Calculated properties

Formula  Symmetry  measured  Theory  Remark  Calculated band gap [eV]
Bi2TeS2  Pnma  -  r2SCAN+rVV10  -  1.28
Fe₄Os  I4/mmm  -  DFT (r2SCAN)  -  0.00
LiBe₄N₃  Cmcm  -  hybrid DFT (HSE06)  -  4.89
ZnScInSe₄  P2₁/m  -  r2SCAN+rVV10  -  1.49
CaZnSnN2  P21/m  -  DFT (r2SCAN)  -  1.44
CuInSn₂SiN₄  Pc  -  r2SCAN+rVV10  -  0.65
ZrTiVO₆  P2₁/c  -  r2SCAN+U  -  0.92
Cr₃MnB₈  R3̄m  -  hybrid DFT (HSE06)  -  0.00
Cs₃SiH₃I₂  P3m1  -  hybrid DFT (HSE06)  -  3.77
BaGa₂MoS₆  P2₁  -  DFT (r2SCAN)  -  0.26
Sc₂GaTiO₆  R3̄  -  hybrid DFT (HSE06)  -  4.28
BiRuF₇  P1  -  r2SCAN+rVV10  -  0.96
MnGaAlTe3Se  Pmn21  -  hybrid DFT (HSE06)  -  1.08
CeTm2O4  I4/mmm  -  r2SCAN+U  4f levels left out  0.00
AlSbO₃S  P1̄  -  r2SCAN+rVV10  -  1.77
calcium metasilicate (CaSiO₃)  P2₁/m  -  hybrid DFT (HSE06)  -  6.59
LiScVO4  Cmcm  -  DFT (r2SCAN)  -  0.60
YTa₃N₆  Cmcm  -  DFT (r2SCAN)  -  0.87
BeTe₄SeO₁₀F₄  Pm  -  HSE06+D3  -  5.00
SiO2  Cmc21  SiO2 (phase not stated): band gap = 9.0 eV (indirect)  hybrid DFT (HSE06)  -  7.65
Al17O21N3  P1  -  GW (G₀W₀@r2SCAN)  -  7.27
CrAl₄C₄  P2₁/m  -  DFT-PBEsol  -  0.00
Zr₂SbAsTe₂  Pmmn  -  DFT (r2SCAN)  -  0.00
Ba4Si23  Pm-3n  band gap = 0 eV (clathrate, a metal, no gap)  DFT (r2SCAN)  -  0.00